Calculated properties

- glassy InGaZnO$_{4}$, Ga atom (neighbours O at 1.85 and 1.89 Å; H at 1.55 Å; nearest metal Zn at 2.69 Å; 1.55 Å from the defect) at an O vacancy holding one H (charge 0; as H on metal; the missing O was bonded to 1 In, 1 Ga and 1 Zn; nearest metals Ga at 1.6 Å, In at 1.8 Å, Ga at 2.6 Å, Ga at 3.5 Å and Ga at 3.6 Å): HSE06 on r2SCAN geometries (remark: a learned potential made the glass; the structure isn't a minimum in HSE06; this form is never the stable one in HSE06) s-orbital spin population in the atom's PAW sphere 0.004 electrons, spin-up minus spin-down p occupancy of the atom's PAW sphere 0.130 electrons, spin-up minus spin-down d occupation in the atom's PAW sphere 0.016 electrons
- amorphous Ga-Zn mixed oxide with a molar Ga-to-Zn ratio of 2:1, Zn atom (neighbours O at 1.97, 2.09, 2.12, 2.16 and 2.21 Å; nearest metal Zn at 2.82 Å; 2.71 Å from the defect) at an O vacancy holding two H (charge +1; as two H on metals; the missing O was bonded to 2 Ga and 2 Zn; nearest metals Ga at 2.2 Å, Zn at 2.4 Å, Ga at 2.4 Å, Zn at 2.6 Å and Ga at 3.6 Å): HSE06 on r2SCAN geometries (remark: a learned potential made the glass; this form is never the stable one in HSE06) s-orbital spin population in the atom's PAW sphere -0.002 electrons, spin-up minus spin-down p occupancy of the atom's PAW sphere -0.002 electrons, spin-up minus spin-down d occupation in the atom's PAW sphere 0.000 electrons
- amorphous Ga2O3, O atom (neighbours Ga at 1.82 Å (which has 4 O), Ga at 1.82 Å (4 O); H at 1.94 Å; 1.94 Å from the defect) with the most spin in its sphere at interstitial H (charge 0; as H on metal; nearest metals Ga at 1.8 Å, Ga at 2.5 Å, Ga at 2.5 Å, Ga at 2.8 Å and Ga at 3.0 Å): HSE06 on r2SCAN geometries (remark: a learned potential made the glass; this form is never the stable one in HSE06) s-orbital spin population in the atom's PAW sphere 0.009 electrons, spin-up minus spin-down p occupancy of the atom's PAW sphere 0.311 electrons
- amorphous InGaZnO_x (In/Ga/Zn molar ratio 3/2/1), In atom (neighbours O at 2.03, 2.12, 2.13, 2.18 and 2.29 Å; nearest metal Ga at 3.13 Å; 4.57 Å from the defect) at an O vacancy holding one H (charge 0; as H on metal; the missing O was bonded to 2 In and 1 Ga; nearest metals Ga at 1.9 Å, In at 2.0 Å, In at 2.3 Å, Ga at 3.3 Å and Zn at 3.4 Å): HSE06 on r2SCAN geometries (remark: a learned potential made the glass; it may ionize in a larger cell; this form is never the stable one in HSE06) s-orbital spin population in the atom's PAW sphere 0.003 electrons, spin-up minus spin-down p occupancy of the atom's PAW sphere 0.002 electrons, spin-up minus spin-down d occupation in the atom's PAW sphere 0.001 electrons
- amorphous InGaZnO_x (In/Ga/Zn molar ratio 1/3/2), H atom (neighbours Zn at 1.75 Å (which has 4 O); nearest O at 2.31 and 2.40 Å) with the most spin in its sphere at interstitial H (charge 0; as H on metal; nearest metals Zn at 1.7 Å, Ga at 2.8 Å, Ga at 2.8 Å, Zn at 3.0 Å and Zn at 3.1 Å): LAK on r2SCAN geometries (remark: a learned potential made the glass; the structure isn't a minimum in HSE06; this form is never the stable one in HSE06) s-orbital spin population in the atom's PAW sphere 0.270 electrons
- amorphous InGaZnO_x (In/Ga/Zn molar ratio 3/1/1), O atom (neighbours Zn at 1.95 Å (which has 4 O), Zn at 1.98 Å (3 O), Zn at 2.03 Å (4 O), Zn at 2.11 Å (4 O); 2.7 Å from the defect) at an O vacancy holding two H (charge +1; as two H on metals; the missing O was bonded to 1 In and 3 Zn; nearest metals Zn at 2.0 Å, Zn at 2.1 Å, In at 2.2 Å, Zn at 2.8 Å and Zn at 3.3 Å): LAK on r2SCAN geometries (remark: a learned potential made the glass; the structure isn't a minimum in HSE06; this form is never the stable one in HSE06) s-orbital spin population in the atom's PAW sphere 0.002 electrons, spin-up minus spin-down p occupancy of the atom's PAW sphere 0.084 electrons
- amorphous InGaZnO_x (In/Ga/Zn molar ratio 1/3/6), Zn atom (neighbours O at 1.90, 1.92, 1.94 and 2.02 Å; nearest metal Zn at 3.04 Å; 2.38 Å from the defect) at an O vacancy (charge +1; the missing O was bonded to 1 Ga and 3 Zn; nearest metals Zn at 1.8 Å, Ga at 1.8 Å, Zn at 2.4 Å, Zn at 2.7 Å and Zn at 3.3 Å): r²SCAN (remark: a learned potential made the glass; this form is never the stable one in HSE06) s-orbital spin population in the atom's PAW sphere -0.002 electrons, spin-up minus spin-down p occupancy of the atom's PAW sphere -0.002 electrons, spin-up minus spin-down d occupation in the atom's PAW sphere 0.008 electrons
- amorphous InGaZnO_x (In/Ga/Zn molar ratio 2/3/1), Zn atom (neighbours O at 1.99, 2.01, 2.03 and 2.10 Å; H at 1.86 Å; nearest metal Ga at 2.81 Å; 1.86 Å from the defect) at interstitial H (charge 0; as H on metal; nearest metals Zn at 1.9 Å, Zn at 1.9 Å, In at 2.8 Å, In at 3.0 Å and Ga at 3.2 Å): HSE06 on r2SCAN geometries (remark: a learned potential made the glass; this form is never the stable one in HSE06) s-orbital spin population in the atom's PAW sphere -0.006 electrons, spin-up minus spin-down p occupancy of the atom's PAW sphere 0.012 electrons, spin-up minus spin-down d occupation in the atom's PAW sphere 0.047 electrons